ThCr2Si2-type Rh2BaAs2, phosphorus atom occupying an arsenic lattice site, 1 of 10 replaced by PET-OMat-S (machine-learned potential) => substitution energy E_sub -0.44 eV
ordered Si0.5Ge0.25Sn0.25 (No. 160), magnesium atom occupying a tin lattice site, 1 of 7 replaced by DFT (PBEsol) (remark: doubtful) => substitution energy E_sub 1.29 eV
WAsBr, Te substituting for As in a sheet, under +2% of biaxial strain in its plane, 1 in 12 by LAK (remark: doubtful: it includes the strain energy of another functional's geometry) => substitution energy E_sub 0.22 eV
MoTiZrSi6 (No. 3), hafnium atom occupying a zirconium lattice site, 1 of 4 replaced by DFT (PBEsol) => substitution energy E_sub 0.07 eV
GaTa2C MAX phase (No. 194), nitrogen atom occupying a carbon lattice site, 1 of 8 replaced by MACE-MPA-0 (machine-learned potential) => substitution energy E_sub -0.29 eV
GeSi2N4 (Pm), Al substituting for Si (site 4 of 4), 1 in 8 by PET-OMat-S (machine-learned potential) => substitution energy E_sub 0.76 eV
ReMo3S5Se3 (No. 6), arsenic atom occupying a selenium lattice site (site 2 of 3), 1 of 6 replaced by r2SCAN meta-GGA (remark: doubtful: it includes the strain energy of another functional's geometry) => substitution energy E_sub 0.14 eV
Hg2Cd5SeTe6 (No. 44), bismuth atom occupying a tellurium lattice site (site 1 of 3), 1 of 12 replaced by r2SCAN meta-GGA => substitution energy E_sub 1.88 eV
Y2C2IBr, chlorine atom occupying a bromine lattice site in a sheet, 1 of 4 replaced by DFT (PBE) => substitution energy E_sub -0.38 eV
strontium titanium trioxide (No. 160), bismuth atom occupying a titanium lattice site, 1 of 7 replaced by BLYP (remark: doubtful: it includes the strain energy of another functional's geometry) => substitution energy E_sub 8.63 eV
Ta3S2 (No. 39), tungsten atom occupying a tantalum lattice site (site 4 of 4), 1 of 24 replaced by DFT-LDA (remark: doubtful: it includes the strain energy of another functional's geometry) => substitution energy E_sub 1.11 eV
2H-tungsten(IV) telluride, antimony atom occupying a tellurium lattice site, 1 of 16 replaced by DFT-LDA (remark: doubtful: it includes the strain energy of another functional's geometry) => substitution energy E_sub 1.12 eV
InGaSb2 (P1), Te substituting for Sb (next to 2 Ga and 2 In), 1 in 18 by DFT (PBEsol) (remark: doubtful) => substitution energy E_sub -0.17 eV
TaTiSr2O6 (No. 123), tin atom occupying a titanium lattice site, 1 of 4 replaced by r2SCAN meta-GGA => substitution energy E_sub 5.70 eV
FeCu2GeS4 (No. 42), lithium atom occupying an iron lattice site, 1 of 4 replaced by PET-OMat-S (machine-learned potential) => substitution energy E_sub -2.00 eV
MgAu2PbSn2 (R3m), In substituting for Pb, 1 in 4 by DFT (PBEsol) => substitution energy E_sub -0.31 eV
ZnCdLi2F6 (No. 146), sodium atom occupying a lithium lattice site (3-fold site), 1 of 8 replaced by DFT (PBEsol) => substitution energy E_sub 0.64 eV
ordered Mo0.5W0.5S2 (No. 187), chromium atom occupying a molybdenum lattice site, 1 of 4 replaced by PBE+D3(BJ) (remark: doubtful) => substitution energy E_sub 0.79 eV
strontium nitride chloride (No. 166), oxygen atom occupying a nitrogen lattice site, biaxial ε∥ = +1% on (0001), doping level 1/7 by SevenNet-0 (machine-learned potential) => substitution energy E_sub -3.77 eV
InSc2YN4 (No. 119), sulfur atom occupying a nitrogen lattice site (next to 1 In, 3 Sc and 2 Y), 1 of 16 replaced by r2SCAN meta-GGA => substitution energy E_sub 1.36 eV
MgGaInO4 (No. 160), tin atom occupying an indium lattice site, 1 of 4 replaced by DFT (PBEsol) => substitution energy E_sub 0.75 eV
Zn2Mg2SiGeS8 (No. 12), indium atom occupying a zinc lattice site, 1 of 4 replaced by PET-MAD-S 1.6 (machine-learned potential) => substitution energy E_sub -0.11 eV
Ni3Pd2Pt3Si4 (No. 6), germanium atom occupying a silicon lattice site (next to 2 Ni, 1 Pd and 4 Pt), 1 of 8 replaced by PET-OMAD-S (machine-learned potential) => substitution energy E_sub 0.83 eV
Ge3Si3N8 (R-3m), O substituting for N (next to 3 Ge and 1 Si), 1 in 16 by MACE-MPA-0 (machine-learned potential) => substitution energy E_sub -1.71 eV
gallium(III) antimonide (No. 156), cadmium atom occupying a gallium lattice site, 1 of 18 replaced by PBE+D3 (remark: doubtful: it includes the strain energy of another functional's geometry) => substitution energy E_sub 0.47 eV
WTaS4, lanthanum atom occupying a tantalum lattice site in a sheet, 1 of 6 replaced by r2SCAN meta-GGA => substitution energy E_sub 1.15 eV
Ta4ZrC5 (No. 12), molybdenum atom occupying a tantalum lattice site (site 2 of 2), 1 of 12 replaced by r2SCAN+SOC (remark: doubtful: it includes the strain energy of another functional's geometry) => substitution energy E_sub 1.55 eV
AlSrSi (No. 187), gallium atom occupying a silicon lattice site, 1 of 8 replaced by DFT (PBE) => substitution energy E_sub -0.15 eV
Sn6C5Ge (P3m1), B substituting for C (site 5 of 5), 1 in 15 by rVV10 => substitution energy E_sub -0.95 eV
ordered Sn0.25Si0.25Ge0.5 (No. 156), carbon atom occupying a germanium lattice site (site 1 of 6), 1 of 18 replaced by DFT (PBE) (remark: doubtful) => substitution energy E_sub 2.64 eV
Ti6BSn2 (No. 189), aluminum atom occupying a tin lattice site, 1 of 6 replaced by DFT (PBE) => substitution energy E_sub 0.45 eV
marcasite-type ruthenium diarsenide, silicon atom occupying an arsenic lattice site, 1 of 16 replaced by DFT (PBEsol) => substitution energy E_sub 0.67 eV